We ran BLYP on Na3TaO4 in C2/m (remark: doubtful) and found that its conduction-band effective mass is 1.07 m_e. We ran r2SCAN+D3(BJ)-ATM on RbCdInCl$_{6}$ in P312 and found that its conduction-band effective mass is 0.67 m_e.